Simulation summary

extra Ba atom in OSG (SiCOH) with a methyl group on every Si, for q = +1, averaged over cells with only the lowest-energy site of each counted by r²SCAN (remark: the glass is a bond-switching model) => Ba Bader charge 1.20 e, N↑ − N↓ 1 μB